First-principles data

compound & symmetry & theory & K$_{0}$ [GPa] & expt. \\
\hline
MnO & F-43m & r²SCAN+U & 119 & MnO (cubic, Fm-3m): bulk modulus = 154 GPa (polycrystal, 293 K) \\